SCAN predicts that a two-dimensional (2D) nanosheet of ZrSSe (remark: doubtful) has an E_vac − E_VBM of 6.21 eV.

PBE0@PBE gives the (0001) alpha-quartz GeO2 surface (thickness t = 5.8 Å) an E_vac − E_VBM of 9.99 eV.

DFT-PBE predicts that the (11-20) face of PdAuSn2 intermetallic [P-3m1] (thickness t = 4.2 Å) has an E_vac − EF of 4.15 eV.

DFT-r2SCAN gives a neutral S vacancy (2-fold site) in GaNbS2Se2 [Pm] (24-atom cell, from the pure elements) (remark: doubtful: it includes the strain energy of another functional's geometry) a defect formation enthalpy ΔHf of 0.92 eV.

MACE-MPA-0 (machine-learned potential) predicts that the neutral point defect Va_{S} in InGaSSe [R3m] (vs. pure elements, 28 atoms/cell) (remark: doubtful: it includes the strain energy of another functional's geometry) has a defect formation enthalpy ΔHf of 2.65 eV.

DFT-PBE gives the (110) surface of 3C-SiC [F-43m] (9.2 Å film, hydrogen-capped) an electron affinity of 3.06 eV.

MACE-MPA-0 (machine-learned potential) gives PtRuPd2Ni2Si3 [Amm2] an E_form of -0.59 eV atom⁻¹.

MACE-MPA-0 (machine-learned potential) gives the neutral point defect S_{i} in Ba2Ag2CS [P-6m2] (vs. pure elements, 24 atoms/cell) a defect formation enthalpy ΔHf of 1.99 eV.